Simulation summary

Compound & Symmetry & System & Method & Result \\
\hline
Ag$_{2}$Nb & #191 & +3.38% shear, axes [0001] and [1$\bar{1}$00] & PBEsol+DMFT & maximum long-time d-shell magnetic moment in the paramagnetic phase 0.136 μB; maximum equal-time d-shell moment 1.802 μB; quasiparticle mass renormalization 1.153 \\
CuBa$_{2}$O$_{3}$ & #71 & - & PBEsol+DMFT & maximum long-time d-shell magnetic moment in the paramagnetic phase 0.049 μB; maximum equal-time d-shell moment 0.683 μB; quasiparticle mass renormalization 1.185 \\
Ru$_{2}$N & #141 & - & PBEsol+DMFT & maximum long-time d-shell magnetic moment in the paramagnetic phase 0.246 μB; maximum equal-time d-shell moment 1.613 μB; quasiparticle mass renormalization 1.296 \\
InNi$_{5}$Co$_{4}$ & #123 & - & PBEsol+DMFT & maximum long-time d-shell magnetic moment in the paramagnetic phase 1.326 μB; maximum equal-time d-shell moment 1.772 μB; quasiparticle mass renormalization 3.341 \\
Mo$_{2}$Ca$_{3}$O$_{7}$ & #139 & - & PBEsol+DMFT & maximum long-time d-shell magnetic moment in the paramagnetic phase 0.572 μB; maximum equal-time d-shell moment 1.763 μB; quasiparticle mass renormalization 1.543 \\
RuNi$_{3}$Co$_{4}$ & #10 & - & PBEsol+DMFT & maximum long-time d-shell magnetic moment in the paramagnetic phase 1.051 μB; maximum equal-time d-shell moment 1.678 μB; quasiparticle mass renormalization 2.277 \\
C12H14MnN4O14 & P-1 & at 1.5 GPa & PBEsol+DMFT & maximum long-time d-shell magnetic moment in the paramagnetic phase 4.724 μB; maximum equal-time d-shell moment 4.753 μB \\
CuRu$_{4}$Mo & #97 & - & PBEsol+DMFT & maximum long-time d-shell magnetic moment in the paramagnetic phase 0.197 μB; maximum equal-time d-shell moment 1.759 μB; quasiparticle mass renormalization 1.254 \\
CoAg$_{2}$Mo & #63 & - & PBEsol+DMFT & maximum long-time d-shell magnetic moment in the paramagnetic phase 0.357 μB; maximum equal-time d-shell moment 1.887 μB; quasiparticle mass renormalization 1.399 \\
GaMoO$_{2}$ & #166 & - & PBEsol+DMFT & maximum long-time d-shell magnetic moment in the paramagnetic phase 0.094 μB; maximum equal-time d-shell moment 1.624 μB; quasiparticle mass renormalization 1.141 \\
V$_{5}$Te$_{4}$ & #87 & - & PBEsol+DMFT & maximum long-time d-shell magnetic moment in the paramagnetic phase 0.504 μB; maximum equal-time d-shell moment 1.940 μB; quasiparticle mass renormalization 1.706 \\
Au$_{2}$MnSc & #123 & fixed ScMnPt$_{2}$ cell & PBEsol+DMFT & maximum long-time d-shell magnetic moment in the paramagnetic phase 3.067 μB; maximum equal-time d-shell moment 3.304 μB \\
Heusler AlCu$_{2}$Ti & - & - & PBEsol+DMFT & maximum long-time d-shell magnetic moment in the paramagnetic phase 0.148 μB; maximum equal-time d-shell moment 1.661 μB; quasiparticle mass renormalization 1.151 \\
Ti6O & P-31m & -1% uniaxial strain along [0001] & PBEsol+DMFT & maximum long-time d-shell magnetic moment in the paramagnetic phase 0.126 μB; maximum equal-time d-shell moment 1.648 μB; quasiparticle mass renormalization 1.244 \\
AlNiMg$_{2}$ & #194 & uniaxial strain ∥ [1$\bar{1}$00]: +1.5% & PBEsol+DMFT & maximum long-time d-shell magnetic moment in the paramagnetic phase 0.024 μB; maximum equal-time d-shell moment 0.901 μB; quasiparticle mass renormalization 1.069 \\
Nb$_{3}$V$_{3}$Ge$_{2}$Si & #189 & at 10 gigapascals & PBEsol+DMFT & maximum long-time d-shell magnetic moment in the paramagnetic phase 0.508 μB; maximum equal-time d-shell moment 1.910 μB; quasiparticle mass renormalization 1.388 \\